Q: What does r²SCAN ΔSCF give for the carbon–tin complex (C_Si–Sn_Si) in diamond cubic Si (charge 0, atom: Si with 1 C at 1.98 Å and 3 Si at 2.38 to 2.41 Å, 2.0 Å from the defect) (remark: such values missed their lab check; one k-point can split like atoms by about 0.3 eV; the frozen core may make Si's shifts 10 to 20% too large)?
A: The EB(Si 2p) − EB(Si 2p, perfect crystal) is 0.61 eV, the initial-state contribution to the Si 2p core-level shift relative to the perfect crystal is 0.58 eV and the ΔEB(Si 2p) due to final-state effects (vs. the pristine host) is 0.03 eV.

Task: estimate the r²SCAN+rVV10 result for tetrakis(dimethylamido)hafnium adsorbed on a full inhibitor layer of butanal (bound by butanal → C4H7O* + H*; 3.8 per nm²), less one molecule per cell, on clean C54-TiSi₂(001) (in-plane cell area 1.57 nm²) (remark: not checked against measurements; the inhibitors move aside, over an unknown barrier; the slab has a lower form).
Answer: energy of molecular adsorption, with negative values meaning bound -1.02 eV

Q: What does r²SCAN+rVV10 give for the reaction Zr(CH3)3* + F* + Al(CH3)3(g) → Zr(CH3)4* + AlF(CH3)2(g) at a top Zr atom (originally bonded to 6 F) on β-ZrF4(-111) (1.80 nm² cell) (remark: not checked against measurements)?
A: The reaction energy of the ligand's uptake is 1.70 eV.

Task: estimate the r²SCAN+rVV10 result for a Si dangling bond (backed by two O and one Si) near the interface of SiO2 on Si(001) (model 2) (0.9 Å into the amorphous SiO2 from interface 1, total charge 0, reaction: Si• + H2 → Si-H + H) (remark: one path at one site in one model; the end is hardly a minimum; the same calculation in HSE06 missed its lab check).
Answer: barrier height for the reverse reaction 0.00 eV and energy difference between final and initial states, E_f − Ei 0.87 eV